## Al2(CN2)3 (R-3c)
diffusion Monte Carlo on cohesion (with LDA's fixed nodes) results
cohesive energy by diffusion Monte Carlo: 5.84 eV per atom

## rhombohedral AlC2LiO6 (R-3, no. 148)
diffusion Monte Carlo on cohesion (with LDA's fixed nodes) results
cohesive energy by diffusion Monte Carlo: 5.80 eV per atom

## rhombohedral CsCN (cesium cyanide) (R3m, no. 160)
diffusion Monte Carlo on cohesion (with LDA's fixed nodes) results
cohesive energy by diffusion Monte Carlo: 4.82 eV per atom

## cubic C3Sc4 (I-43d, no. 220)
diffusion Monte Carlo on cohesion (with LDA's fixed nodes) results
cohesive energy by diffusion Monte Carlo: 5.98 eV per atom